crystal, symmetry, theory, remark, formation energy from the elements [eV per atom]
PbGe9, I-4m2, vdW-DF-cx, doubtful: it includes the strain energy of another functional's geometry, 0.10
Li2TeF6, P-31c, SevenNet-0 (machine-learned potential), -, -2.42
Ti2AlSi2, Immm, RPA@r²SCAN, -, -0.51
MgZr3Ir2NiGa2, Amm2, LDA, -, -0.72
Na5InF8, C2/m, LDA, doubtful: it includes the strain energy of another functional's geometry, -2.93
Pt3Cu4Sn, C2/m, optPBE-vdW, doubtful: it includes the strain energy of another functional's geometry, -0.17
FePtSe4, P2_1/c, HSE06, doubtful: it relaxed to a cell whose proportions differ from the given one's by over 8%, -0.16
Mo3MnIn2C2, P3m1, r2SCAN, -, -0.06